Simulation summary

Sn(CH2)(CH3)3 + HF abstraction channel of the gas-phase F + Sn(CH3)4 reaction / PW6B95-D3(BJ)//ωB97X-D3(BJ) / enthalpy change from reactants to products at 298 K -131.2 kJ mol⁻¹